First-principles data

Cu3Zn surface alloy on Cu(111), confined to the top layer was studied in r²SCAN+rVV10 (remark: the added element's arrangement is assumed), where its d-band centre of top-layer Cu with respect to E_F equals -2.75 eV and its d-band centre of top-layer Zn with respect to E_F equals -7.20 eV.

Within HSE06-D3(BJ), the band of the O-H stretch of hydrogen-bonded OH bonded to two Al (mixed with the O-H stretch of weakly hydrogen-bonded OH bonded to two Al; the highest in wavenumber of 3 such; one mode per cell) at the reacting site after the step O-H* + SiMe3Cl → O-SiMe3* + HCl on (0001)-oriented α-Al2O3 with a hydroxylated surface (15.3 bridging OH sites/nm²) (cell area 1.4 nm²) (remark: the product may have lower forms) is found to have an avg. bond length (stretching bonds) of 0.953 Å.